DFT results

DFT (LDA) run on tetragonal MoWCoNi (P4/mmm, tetragonal), 2 + 2 superlattice (remark: doubtful) finished: formation energy per atom = -0.01 eV/atom
hybrid DFT (HSE06) run on β-Ti3Au (Pm-3n, cubic) (remark: doubtful: it includes the strain energy of another functional's geometry) finished: formation energy per atom = -0.34 eV/atom
DFT-PBEsol run on tetragonal RbAuC2 (P4/mmm, tetragonal) finished: formation energy per atom = 0.25 eV/atom
TM run on MgPt2In (P4/mmm) (remark: doubtful: it includes the strain energy of another functional's geometry) finished: formation energy per atom = -0.66 eV/atom